Computed values

crystal, symmetry, case, theory, remark, result
KAgTe, P63/mmc, -, SevenNet-0 (machine-learned potential), -, shear modulus (Hill average) 9.47 GPa; Young's modulus (Hill average) 24.53 GPa; elastic constant C11 53.76 GPa; elastic constant C12 31.87 GPa; elastic constant C13 6.90 GPa; elastic constant C33 18.70 GPa
Mg3Se5Zn2, I-4m2, -, r²SCAN+D3(BJ), -, volume 24.4 Å³/atom
pyrite-type N2Si, -, -, DD-r²SCANH, -, theoretical band gap 7.30 eV
F6GaY, R-3, -, DFT (PBEsol), -, lowest optical phonon at the zone centre (negative if imaginary) 46.94 cm⁻¹; mean electronic relative permittivity 2.105; long-wavelength refractive index (mean over directions) 1.451; birefringence (extraordinary less ordinary index) 0.002
Cd2P4SiSn, I-4, ε_biax = +2.4% in the (110) plane, HISS+SOC, -, theoretical band gap 2.05 eV
Pd3PtSn4, Pm, -, MACE-MPA-0 (machine-learned potential), -, volume 20.0 Å³/atom
PbSe3TeZn3, P3m1, -, hybrid DFT (HSE06), -, electron effective mass 0.87 m_e
Sn3Ge2, Imm2, at 2 GPa, DFT (PBEsol), without LO-TO splitting, highest zone-center phonon 235 cm-1